DFT results

Q: What does PBEsol give for the (010) surface plane of In3GaPSb3 (Cm) (4.4 Å film)?
A: The surface energy per unit area is 0.41 J/m².

Q: What does r²SCAN+D4 give for the (001) surface of LaSbO4 (C2/c) (8.2 Å film)?
A: The surface energy per unit area is 1.29 J/m².

Task: estimate the HSE12s result for the (110) surface plane of Pt3Ag7 (Pmm2) (6.9 Å film) (remark: doubtful: it includes the strain energy of another functional's geometry).
Answer: surface energy per unit area 0.94 J/m²

Task: estimate the rigid-ion Morse (force field) result for the (001) surface plane of stannic oxide (Pnma) (5.6 Å film).
Answer: surface energy per unit area 1.36 J/m²

Q: What does PET-OMat-S (machine-learned potential) give for the (111) surface plane of Sc2Ni6B (Fm-3m) (13.0 Å film)?
A: The surface energy per unit area is 1.66 J/m².

Q: What does PET-OMat-S (machine-learned potential) give for the (010) surface plane of GaAl4P4As (Cm) (5.8 Å film)?
A: The surface energy per unit area is 0.86 J/m².

Q: What does MACE-MPA-0 (machine-learned potential) give for the (11-20) surface plane of Y2ScAlO6 (R-3) (8.2 Å film)?
A: The surface energy per unit area is 1.04 J/m².

Task: estimate the PBEsol result for the (010) surface plane of RhCu5 (C2/m) (3.6 Å film).
Answer: surface energy per unit area 1.99 J/m²

Task: estimate the optB86b-vdW result for the (110) surface plane of AgAl3 (P4/nmm) (4.1 Å film) (remark: doubtful: it includes the strain energy of another functional's geometry).
Answer: surface energy per unit area 1.14 J/m²

Task: estimate the r²SCAN+rVV10 result for the (110) surface plane of titania-II (Pbcn) (3.5 Å film).
Answer: surface energy per unit area 1.00 J/m²
Experiment gives TiO2 (rutile, P42/mnm) a mean surface energy of 2.2 J/m² (anhydrous surface).

Task: estimate the HSE06 result for the (110) surface plane of Sr2MgZn (P4/mmm) (13.7 Å film) (remark: doubtful: it includes the strain energy of another functional's geometry).
Answer: surface energy per unit area 0.50 J/m²

Q: What does PBEsol give for the (0001) surface plane of A-type samarium(III) oxide (17.3 Å film)?
A: The surface energy per unit area is 0.83 J/m².

Q: What does HSE06 give for the (001) surface plane of Nb8Pd (Fmmm) (20.6 Å film) (remark: doubtful: it includes the strain energy of another functional's geometry)?
A: The surface energy per unit area is 2.67 J/m².

Q: What does MS-B86bl give for the (001) surface plane of copper antimony disulfide (C2/c) (10.6 Å film) (remark: doubtful: it includes the strain energy of another functional's geometry)?
A: The surface energy per unit area is -0.12 J/m².

Task: estimate the vdW-DF3-opt1 result for the (10-10) surface plane of La3In2Ge (P-3m1) (14.0 Å film) (remark: doubtful: it includes the strain energy of another functional's geometry).
Answer: surface energy per unit area 1.04 J/m²

Q: What does MACE-MPA-0 (machine-learned potential) give for the (101) surface plane of Ag3Cu7 (P4/mmm) (11.2 Å film)?
A: The surface energy per unit area is 1.18 J/m².

Q: What does r²SCAN+SOC give for the (010) surface plane of Y5ZrSb6 (C2/m) (12.8 Å film) (remark: doubtful: it includes the strain energy of another functional's geometry)?
A: The surface energy per unit area is 1.10 J/m².

Q: What does PET-OMat-S (machine-learned potential) give for the (010) surface of MgHgZnS3 (Imm2) (8.0 Å film)?
A: The surface energy per unit area is 0.35 J/m².

Q: What does HISS give for the (100) surface plane of ZrRhCuSi2 (I-4m2) (5.6 Å film) (remark: doubtful: it includes the strain energy of another functional's geometry)?
A: The surface energy per unit area is 2.41 J/m².

Task: estimate the LDA result for the (10-11) surface plane of NiCu (R-3m) (8.5 Å film) (remark: doubtful: it includes the strain energy of another functional's geometry).
Answer: surface energy per unit area 2.82 J/m²

Q: What does r²SCAN+SOC give for the (100) surface of Pt4Cu3Al (C2/m) (9.9 Å film) (remark: doubtful: it includes the strain energy of another functional's geometry)?
A: The surface energy per unit area is 1.99 J/m².

Q: What does r2SCAN give for the (101) surface plane of α-cristobalite silicon dioxide (P41212) (4.1 Å film)?
A: The surface energy per unit area is 0.61 J/m².
When SiO2 (phase not stated) is measured, the mean surface energy is 0.287 J/m².

Task: estimate the HSE06 result for the (11-20) surface plane of Ta2AlC (R3m) (4.6 Å film) (remark: doubtful: it includes the strain energy of another functional's geometry).
Answer: surface energy per unit area 2.93 J/m²

Q: What does r2SCAN give for the (100) surface of Ti2VC3 (I4/mmm) (7.5 Å film)?
A: The surface energy per unit area is 3.54 J/m².

Task: estimate the LDA result for the (100) surface plane of NbRh2Zn (I4/mmm) (8.1 Å film) (remark: doubtful: it includes the strain energy of another functional's geometry).
Answer: surface energy per unit area 2.65 J/m²

Task: estimate the PBEsol result for the (100) surface plane of Zr3Ta2C5 (C2/m) (18.7 Å film).
Answer: surface energy per unit area 4.39 J/m²

Task: estimate the MS0 result for the (110) surface of La5YAg4 (P4/mmm) (10.6 Å film) (remark: doubtful: it includes the strain energy of another functional's geometry).
Answer: surface energy per unit area 0.80 J/m²

Q: What does MACE-MPA-0 (machine-learned potential) give for the (100) surface plane of GdPt2Si2 (P4/nmm) (4.2 Å film)?
A: The surface energy per unit area is 1.23 J/m².

Q: What does revTPSS give for the (100) surface of ScAgTe2O8 (Cmmm) (10.1 Å film) (remark: doubtful: it includes the strain energy of another functional's geometry)?
A: The surface energy per unit area is 1.44 J/m².

Task: estimate the PBEsol+D3 result for the (110) surface plane of beryllium hydride (I-42d) (5.6 Å film).
Answer: surface energy per unit area 1.22 J/m²

Q: What does MS-B86bl give for the (11-20) surface plane of Au2SnSb (R3m) (10.3 Å film) (remark: doubtful: it includes the strain energy of another functional's geometry)?
A: The surface energy per unit area is 0.38 J/m².

Task: estimate the HSE12s result for the (100) surface of YZrGe (P4/nmm) (8.3 Å film) (remark: doubtful: it includes the strain energy of another functional's geometry).
Answer: surface energy per unit area 1.59 J/m²